DFT results

Cs4CuTa3F22 (P-1, triclinic) by HSE06 -> calculated smallest valence-to-conduction band separation at the same k-point 4.32 eV, calculated band gap with SOC 4.29 eV
CsCaWReO8 (P2/c, monoclinic) by r2SCAN -> shear modulus of elasticity 16 GPa, Young's modulus (Y) 42 GPa
Bi13O20 (I23, cubic) by r2SCAN -> B_0 57 GPa
Pb2ZrO4 (Ccce, orthorhombic) by HSE06 -> calculated smallest valence-to-conduction band separation at the same k-point 3.63 eV, density ρ 7.64 g/cc